{"formula": "Mg2Pd2Al", "sg": "Immm", "case": "+0.5% axial strain in the [001] direction", "xc": "PBEsol", "lowest ω_opt(Γ) (< 0 if imaginary) [1/cm]": 84.34}
{"formula": "BaTaP2", "sg": "R-3m", "xc": "vdW-DF-C09", "lowest ω_opt(Γ) (< 0 if imaginary) [1/cm]": 80.48}
{"formula": "SrCuPF", "sg": "P4/nmm", "case": "in the unit cell of SrCuAsF", "xc": "PET-MAD-S 1.6 (machine-learned potential)", "lowest ω_opt(Γ) (< 0 if imaginary) [1/cm]": 72.89}
{"formula": "MgHfIr2", "sg": "Fm-3m", "xc": "SevenNet-0 (machine-learned potential)", "lowest ω_opt(Γ) (< 0 if imaginary) [1/cm]": 60.95}
{"formula": "Ca2AuBi", "sg": "Fm-3m", "case": "-2.25% (001) biaxial strain", "xc": "PBEsol", "lowest ω_opt(Γ) (< 0 if imaginary) [1/cm]": 32.53}
{"formula": "TaGe2", "sg": "Fddd", "xc": "HSE06", "lowest ω_opt(Γ) (< 0 if imaginary) [1/cm]": 105.8}
{"formula": "Cs2RbTlCl4", "sg": "I4/mmm", "case": "-2% axial strain in the [001] direction", "xc": "HSE06", "lowest ω_opt(Γ) (< 0 if imaginary) [1/cm]": -52.10}
{"formula": "TaNb2Mo2Rh", "sg": "I4mm", "xc": "PBEsol", "lowest ω_opt(Γ) (< 0 if imaginary) [1/cm]": 72.97}
{"formula": "CsAuCl6", "sg": "R-3", "xc": "PBEsol", "lowest ω_opt(Γ) (< 0 if imaginary) [1/cm]": 38.24}
{"formula": "Mo2Ta2C3", "sg": "C2/m", "xc": "PET-OMat-S (machine-learned potential)", "lowest ω_opt(Γ) (< 0 if imaginary) [1/cm]": 125.9}
{"formula": "W3NbRh2", "sg": "Fmm2", "xc": "PET-MAD-S 1.6 (machine-learned potential)", "lowest ω_opt(Γ) (< 0 if imaginary) [1/cm]": 84.47}
{"formula": "InGa3As4", "sg": "Pmm2", "case": "-1% (010) biaxial strain", "xc": "HISS", "lowest ω_opt(Γ) (< 0 if imaginary) [1/cm]": 65.20}